Computed values

A Zn atom (bonded to 5 O and 1 H; to 5 O without the defect; 2.04 Å from the defect) at interstitial H (charge -1; as H on metal; nearest metals Zn at 1.6 Å, Zn at 2.0 Å, Zn at 2.6 Å, Ga at 3.1 Å and Ga at 3.2 Å) in low-density amorphous InGaZnO4 (5.53 g/cm³) was studied in HSE06 on r²SCAN geometries (remark: such values missed their lab check; a learned potential made the glass; usually not the lowest form at this charge), where its QCC C_Q for Zn-67 equals 16.5 MHz.

Within HSE06 on r²SCAN geometries, a Zn atom (bonded to 4 O; 3.08 Å from the defect) at an O vacancy (charge 0; the missing O was bonded to 1 In and 3 Zn; nearest metals Zn at 1.6 Å, Zn at 1.7 Å, In at 2.2 Å, Zn at 2.6 Å and Zn at 3.1 Å) in amorphous InZnO_x (In/Zn = 1/5) (remark: such values missed their lab check; a learned potential made the glass) is found to have a QCC C_Q for Zn-67 of 19.4 MHz.

A Zn atom (bonded to 4 O; 3.99 Å from the defect) at interstitial H (charge +1; as a hydroxyl; nearest metals Ga at 2.4 Å, In at 2.7 Å, Ga at 2.8 Å, In at 2.8 Å and In at 2.8 Å) in amorphous In-Ga-Zn-O (In:Ga:Zn = 4:2:3) was studied in HSE06 on r²SCAN geometries (remark: such values missed their lab check; a learned potential made the glass), where its QCC C_Q for Zn-67 equals -31.6 MHz.

Within HSE06 on r²SCAN geometries, a Zn atom (bonded to 5 O; 2.42 Å from the defect) at interstitial H (charge -1; as a hydroxyl; nearest metals Zn at 2.2 Å, Zn at 2.4 Å, Zn at 2.4 Å, Ga at 2.6 Å and In at 2.9 Å) in amorphous In-Ga-Zn-O (In:Ga:Zn = 1:1:4) (remark: such values missed their lab check; a learned potential made the glass; it may ionize in a larger cell; metals trap two of the electrons, and in HSE06 such forms are almost never as stable as charge +1; the sign means little, as η is near 1) is found to have a QCC C_Q for Zn-67 of 15.2 MHz.

Within LAK on r²SCAN geometries, a Zn atom (bonded to 4 O; to 5 O without the defect; 3.48 Å from the defect) at interstitial H (charge +1; as a hydroxyl; nearest metals Zn at 2.3 Å, In at 2.7 Å, Zn at 2.7 Å, Zn at 2.8 Å and In at 2.8 Å) in amorphous InZnO_x (In/Zn = 1/3) (remark: such values missed their lab check; a learned potential made the glass) is found to have a QCC C_Q for Zn-67 of 40.7 MHz.

A Zn atom (bonded to 4 O; 3.17 Å from the defect) at an O vacancy holding one H (charge -1; as H on metal; the missing O was bonded to 2 In and 2 Zn; nearest metals Zn at 1.6 Å, In at 1.9 Å, Zn at 2.3 Å, In at 2.8 Å and Zn at 3.5 Å) in amorphous In-Ga-Zn-O (In:Ga:Zn = 1:1:2) was studied in LAK on r²SCAN geometries (remark: such values missed their lab check; a learned potential made the glass; metals trap two of the electrons, and in HSE06 such forms are almost never as stable as charge +1), where its QCC C_Q for Zn-67 equals 33.5 MHz.

A Zn atom (bonded to 4 O at 1.92 to 2.07 Å) in amorphous In-Ga-Zn-O (In:Ga:Zn = 1:3:6) (quenched, defect-free, sample ID 4) was studied in HSE06 on r²SCAN geometries (remark: such values missed their lab check; a learned potential made the glass), where its QCC C_Q for Zn-67 equals 19.1 MHz.

Within LAK on r²SCAN geometries, a Zn atom (bonded to 4 O; 2.44 Å from the defect) at interstitial H (charge -1; as H on metal; nearest metals Zn at 1.7 Å, Zn at 1.7 Å, Zn at 2.4 Å, Zn at 3.1 Å and In at 3.1 Å) in amorphous In-Ga-Zn-O (In:Ga:Zn = 1:3:2) (remark: such values missed their lab check; a learned potential made the glass; usually not the lowest form at this charge) is found to have a QCC C_Q for Zn-67 of 16.4 MHz.

Within DFT (r2SCAN), a Zn atom (bonded to 5 O; 3.62 Å from the defect) at an O vacancy holding one H (charge -1; as H on metal; the missing O was bonded to 1 In, 2 Ga and 1 Zn; nearest metals Ga at 1.8 Å, In at 2.0 Å, In at 2.2 Å, Zn at 2.5 Å and In at 3.2 Å) in amorphous In-Ga-Zn-O (In:Ga:Zn = 1:2:1) (remark: such values missed their lab check; a learned potential made the glass; the structure isn't a minimum in HSE06; metals trap two of the electrons, and in HSE06 such forms are almost never as stable as charge +1) is found to have a QCC C_Q for Zn-67 of 18.7 MHz and an asymmetry parameter η of the electric field gradient tensor of 0.66.

A Zn atom (bonded to 4 O at 1.92 to 2.14 Å) in amorphous InZnO_x (In/Zn = 1/1) (quenched, defect-free, sample ID 1) was studied in LAK on r²SCAN geometries (remark: such values missed their lab check; a learned potential made the glass), where its QCC C_Q for Zn-67 equals 33.4 MHz.

Within DFT (r2SCAN), a Zn atom (bonded to 4 O at 1.92 to 2.23 Å) in amorphous Ga-Zn oxide (Ga:Zn = 2:1) (defect-free, quenched sample 1) (remark: such values missed their lab check; a learned potential made the glass) is found to have a QCC C_Q for Zn-67 of 28.3 MHz and an asymmetry parameter η of the electric field gradient tensor of 0.43.

Within LAK on r²SCAN geometries, a Zn atom (bonded to 3 O at 1.83 to 1.92 Å) in amorphous In-Ga-Zn-O (In:Ga:Zn = 2:1:1) (quenched, defect-free, sample ID 1) (remark: such values missed their lab check; a learned potential made the glass) is found to have a QCC C_Q for Zn-67 of 57.8 MHz.

Within DFT (r2SCAN), a Zn atom (bonded to 4 O at 1.94 to 2.03 Å) in amorphous In-Ga-Zn oxide (In:Ga:Zn = 3:1:2) (defect-free, quenched sample 1) (remark: such values missed their lab check; a learned potential made the glass) is found to have a QCC C_Q for Zn-67 of 12.0 MHz and an asymmetry parameter η of the electric field gradient tensor of 0.41.

A Zn atom (bonded to 4 O; 3.82 Å from the defect) at an O vacancy (charge +2; the missing O was bonded to 2 In and 2 Zn; nearest metals Zn at 2.3 Å, In at 2.4 Å, Zn at 2.5 Å, In at 2.6 Å and Zn at 3.0 Å) in amorphous In-Ga-Zn-O (In:Ga:Zn = 5:1:6) was studied in HSE06 on r²SCAN geometries (remark: such values missed their lab check; a learned potential made the glass), where its QCC C_Q for Zn-67 equals 13.5 MHz.

A Zn atom (bonded to 4 O; 3.64 Å from the defect) at an O vacancy (charge 0; the missing O was bonded to 2 Ga and 1 Zn; nearest metals Ga at 1.4 Å, Ga at 1.6 Å, Zn at 1.7 Å, Zn at 3.3 Å and Zn at 3.4 Å) in amorphous Ga-Zn oxide (Ga:Zn = 1:5) was studied in LAK on r²SCAN geometries (remark: such values missed their lab check; a learned potential made the glass), where its QCC C_Q for Zn-67 equals 22.0 MHz.

A Zn atom (bonded to 4 O; 3.47 Å from the defect) at an O vacancy (charge +2; the missing O was bonded to 2 In, 1 Ga and 1 Zn; nearest metals In at 2.4 Å, In at 2.5 Å, Zn at 2.6 Å, Ga at 2.8 Å and Zn at 2.9 Å) in amorphous In-Ga-Zn-O (In:Ga:Zn = 2:1:3) was studied in DFT (r2SCAN) (remark: such values missed their lab check; a learned potential made the glass), where its QCC C_Q for Zn-67 equals -8.8 MHz and its asymmetry parameter η of the electric field gradient tensor equals 0.52.

A Zn atom (bonded to 4 O; 2.42 Å from the defect) at interstitial H (charge +1; as a hydroxyl; nearest metals Ga at 2.4 Å, Zn at 2.4 Å, Zn at 2.4 Å, Zn at 2.7 Å and Zn at 2.9 Å) in amorphous GaZnO_x (Ga/Zn = 1/2) was studied in HSE06 on r²SCAN geometries (remark: such values missed their lab check; a learned potential made the glass; includes a lasting rearrangement of the glass), where its QCC C_Q for Zn-67 equals -12.7 MHz.